- Hf2Ta4Si3Ge in Amm2: MS2 (remark: doubtful: it includes the strain energy of another functional's geometry) mixing energy relative to HfTa$_2$Si$_2$ and HfTa$_2$Ge$_2$ in the P4/mbm structure 0.052 meV atom⁻¹
- Hf2Ta4SiGe3 in Amm2: AM05 (remark: doubtful: it includes the strain energy of another functional's geometry) mixing energy relative to HfTa$_2$Si$_2$ and HfTa$_2$Ge$_2$ in the P4/mbm structure -0.362 meV atom⁻¹